Computed values

TiSi2 in #70, I bound to the Si vacancy, I adjacent to 5 Ti and 9 Si by r²SCAN (remark: not checked against measurements; the small cell strains the interstitial, raising its energy) → E_b of interstitial I to the vacancy (no ZPE, E_b > 0 for attraction) 4.66 eV, E_b of interstitial I to the vacancy (with ZPE, E_b > 0 for attraction) 4.65 eV
3C-SiC in #216, Co replacing Si, net spin moment: 0 μB for charge +1, 1 μB for charge 0 by DD-r2SCAN (remark: a lower electronic state was found; such barriers missed their lab check, and real ones can be far lower) → Marcus barrier height for electron trapping at the defect with charge +1 0.71 eV, classical barrier for hole capture at charge state 0 (configuration-coordinate diagram) 0.25 eV, E_b (Marcus), hole capture, q = 0 0.27 eV
GaSb in #216, under equibiaxial tensile strain in the (110) plane, relaxed along the normal by r²SCAN → strain energy E_s at biaxial strain ε = 12% 235.8 meV/atom, strain energy E_s at biaxial strain ε = 14% 303.8 meV/atom, strain energy E_s at biaxial strain ε = 16% 375.2 meV/atom, strain energy E_s at biaxial strain ε = 18% 447.9 meV/atom
InGaZnO4 in #10, interstitial O paired with Al replacing Ga, ordered cations, spin moment of 0 μB in the +2 charge state and 1 μB in the +1 charge state by DD-r2SCAN (remark: one vibration describes it poorly; from an extrapolated curve; such values missed their lab check) → Huang–Rhys factor for lattice relaxation after the charge-state change +1 → +2, evaluated in charge state +2 58, Huang–Rhys factor for lattice relaxation after the charge-state change +2 → +1, evaluated in charge state +1 140
the reaction Ni(acac)* → Ni* + acac* on Al-terminated NiAl(100), acac: acetylacetonate by RPBE//rev-vdW-DF2 (remark: this method puts whole depositions too far uphill) → reaction energy relative to isolated adsorbed species, without coadsorbate interactions -0.31 eV
B(NH2)2–NHB(NH2)2 cluster model of boron nitride with its B–N bond cleaved by acid hydrolysis with H3O⁺ in aqueous solution, 1 M etchant, 3 more waters treated explicitly, associative channel by B3LYP-D4/C-PCM (remark: this method missed its lab check; probably overstates the barrier, as another protonated group would leave first) → Gibbs free energy rise ΔG (25 °C, between the two barrier-defining points of ωB97M-V) 47.4 kJ/mol
amorphous In-Zn-O with In:Zn = 1:2, O atom (bonded to 1 In and 3 Zn at 2.00 to 2.17 Å), quenched, defect-free, sample ID 4 by r²SCAN (remark: such values missed their lab check; a learned potential made the glass; the sign means little, as η is near 1) → ¹⁷O quadrupole coupling C_Q (eQV_zz/h) -2.21 MHz, asymmetry parameter η of the electric field gradient tensor 0.95
hydroxylated bixbyite In2O3(111), with 3.4 bridging OH per nm², reaction O-SnMe3* + H2O → O-SnMe2(OH)* + CH4 (co-reactant's ligand exchange; following O-H* + SnMe4 → O-SnMe3* + CH4; the grafted Sn is bonded to one O of the surface), 1.78 nm² cell by transition-state theory on HSE06-D3(BJ)//r2SCAN+rVV10 (remark: r2SCAN+rVV10 missed its lab check on barriers; a higher saddle may lie on the way; the barrier may be largely the molecule's release from another site) → log10 of the number of barrier crossings per second per free site from the gas at 1 Torr, 200 °C -6.3, log10 of the number of barrier crossings per second per free site from the gas at 1 Torr, 300 °C -5.1, log10 of the number of barrier crossings per second per free site from the gas at 1 Torr, 400 °C -4.2, log10 of the rate constant in s⁻¹ from the adsorbed state at 100 °C -9.7, log10 of the rate constant in s⁻¹ from the adsorbed state at 200 °C -5.1, log10 of the rate constant in s⁻¹ from the adsorbed state at 300 °C -2.1
ordered AlSb0.125As0.875 in #216, N interstitial, chemically ordered alloy by r²SCAN → Bader charge on N for defect charge state q = +1 -2.01 e, Bader charge on N for defect charge state q = 0 -2.01 e, Bader charge on N for defect charge state q = -3 -2.47 e
InP, Ru replacing In, in the q = +1 charge state by r2SCAN + T-matrix (remark: not checked against measurements; the defect's scattering is probably a little low; a charged defect's resonance can depend on the cell's size) → minimum resonant phonon-scattering frequency, sharp or broad, from the phase shifts δ(ω) 2.4 THz
amorphous mixed oxide of indium, gallium and zinc in the atomic proportions 1:1:2, O atom (bonded to 1 In and 3 Zn; 2.78 Å from the defect) at an O vacancy (charge 0; the missing O was bonded to 1 Ga and 2 Zn; nearest metals Zn at 1.6 Å, Ga at 1.6 Å, Zn at 2.1 Å, Zn at 3.3 Å and Ga at 3.3 Å) by r²SCAN (remark: such values missed their lab check; a learned potential made the glass; includes a lasting rearrangement of the glass) → ¹⁷O quadrupole coupling C_Q (eQV_zz/h) -3.59 MHz, asymmetry parameter η of the electric field gradient tensor 0.82
β-Si3N4(0001) with 6.0 NH2 and 6.0 NH per nm², band of the Si-C stretch of CH2 bonded to C and Si (2 modes per cell) at the reacting site after the step N-H* + Si(nPr)Cl3 → N-Si(nPr)Cl2* + HCl, 1.5 nm² cell by GGA-PBEsol (remark: such values missed their lab check in r2SCAN+rVV10; the product may have lower forms) → intensity-weighted average harmonic wavenumber 731 1/cm
P in place of Ti at the coincidence-lattice heterointerface of C54 TiSi2(001) and a graphene bilayer, most stable site, one solute atom per 0.59 nm², matched at 1:4 surface cells, rotated by 0.1°, graphene strained by -2.8% and -3.4%, with a the shortest axis and c the longest by r2SCAN+rVV10 (remark: an idealized interface, with no sites tried inside the graphene) → closest P-Si separation at the solute atom 2.37 angstrom, closest P-Ti separation at the solute atom 2.50 angstrom, Bader charge of solute P -1.12 e, V_Voronoi of the P solute 17.2 Å³
reaction Zr(CH3O)(MeCp)2(CH3)* → Zr(CH3O)(MeCp)(CH3)* + (MeCp)* on Si-terminated ZrSi2(021) (axes c < a < b) by r2SCAN+rVV10//rev-vdW-DF2 (remark: this method puts whole depositions too far uphill) → reaction energy relative to isolated adsorbed species, without coadsorbate interactions -0.64 eV
AlN, O replacing N paired with O replacing N, q = -2, point group C1 by r²SCAN → shortest O–Al bond length at the defect 1.722 angstrom, mean bond length d_O–Al over 2 bonds of the defect O whose shortest bond to Al is the longer of the two 1.767 angstrom, net spin magnetic moment 0 Bohr magnetons
adsorbate-free β-Ga2O3(010), reaction Ga* + 3 HCl(g) + THF(g) → Ga vacancy holding 3 H + GaCl3(THF)(g) at a top Ga atom (originally bonded to 3 O), A = 1.37 nm² per surface cell by HSE06-D3(BJ)//r2SCAN+rVV10 (remark: not checked against measurements; the surface is metastable, as it has a lower form) → total reaction energy per atom removed -5.17 eV